Calculated properties

SCAN gives In3Ga2AlN3As3 (Cm) a density of states within about 0.4 eV of the Fermi level of 0.119 states/eV per atom. MACE-MPA-0 (machine-learned potential) predicts that Pt$_{2}$NiAg (#123) has a shear modulus (Hill average) of 58.04 GPa, a Young's modulus (Hill average) of 156.1 GPa, an elastic constant C11 of 288.1 GPa, an elastic constant C12 of 86.82 GPa, an elastic constant C13 of 139.4 GPa and an elastic constant C33 of 205.4 GPa. DFT-HSE06 predicts that the (100) surface of In3P2As (Pmn21) (6.3 Å film) has a surface energy of 0.67 J/m². HSE03 gives the (101) surface of Pb2SSe (P4/nmm) (12.3 Å film) an ionization potential of 4.81 eV. DFT-r2SCAN gives the (100) surface of Ti3Ga (Pmmn) (9.2 Å film) a density of states within about 0.2 eV of the Fermi level of 1.076 states/eV per atom. DFT-r2SCAN predicts that CaMgCu4Si2Se6Te2 (Cm) has a volume of 23.8 Å³ per atom. Measurements on bulk FePd3 (Pm-3m) find a band gap of 0 eV (a metal, no gap). DFT-HSE06 predicts that the (11$\bar{2}$0) FePd$_{3}$ surface (#166) (film thickness 4.1 Å) has a calculated band gap of 0.00 eV. DFT-r2SCAN gives MgLa$_{9}$Sn$_{2}$ (#123) (remark: doubtful: the average over energy may be far from the value at the Fermi level itself, and can even change the other way) a density of states within about 0.4 eV of the Fermi level of 1.228 states/eV per atom. DFT-PBEsol predicts that the (100) surface of CaPdMnGe2 (I-4m2) (8.3 Å film) (remark: doubtful) has a spin polarisation near the Fermi level of 27.12 %. DFT-HSE06 predicts that AlB7Sb8 (Imm2) has a density of 5.500 g/cm³, a mean distance to the nearest neighbour of 2.284 Å, a lattice constant a of 7.561 Å, a lattice constant b of 9.201 Å, a lattice constant c of 9.345 Å and a mean distance from Al to its 4 nearest neighbours of 2.505 Å. r2SCAN+SOC gives the (11$\bar{2}$0) ZrTiPt$_{2}$Si$_{2}$ surface (#160) (film thickness 6.3 Å) (remark: doubtful: it includes the strain energy of another functional's geometry) a surface energy of 2.18 J/m². N12-SX predicts that Pt substituting for Cd in CdCN2 (R-3m) (1 in 16) has a calculated widest gap near the Fermi level of 2.070 eV, a calculated gap between filled and empty levels of 2.070 eV, a net spin moment of the cell of 2 μB and a largest spin moment on one atom of 1.278 μB. DFT-HSE06 predicts that the neutral $\mathrm{I_{Br}}$ defect in KIBr$_{2}$ (#166) (supercell size: 28 atoms, reference: pure elements) (remark: doubtful: it includes the strain energy of another functional's geometry) has a formation energy of 0.35 eV. PET-OMat-S (machine-learned potential) predicts that Ag$_{6}$P$_{2}$TeS$_{7}$ (#6) has a volume of 22.8 Å³ per atom. r2SCAN+SOC gives the (10$\bar{1}$0) TiIr$_{3}$ surface (#194) (film thickness 9.5 Å) a calculated band gap of 0.00 eV. HISS predicts that Ba$_{2}$CaPbTi$_{4}$O$_{12}$ (#42) has a volume of 12.3 Å³ per atom.